[HSE06] monoclinic HfO2 [P21/c], La on Hf's site next to interstitial Cu, charge +1, spin 1/2, about C1 symmetry, nucleus: O with 1 Cu at 1.91 Å, 2 Hf at 2.06 to 2.17 Å and 1 La at 2.34 Å, 1.91 Å from the atom with the most spin: principal ¹⁷O hyperfine value (smallest in size) = -23.6 MHz, principal ¹⁷O hyperfine value (middle in size) = -23.8 MHz, principal ¹⁷O hyperfine value (largest in size) = -70.7 MHz, core-polarization part of the isotropic ¹⁷O hyperfine coupling = 12.4 MHz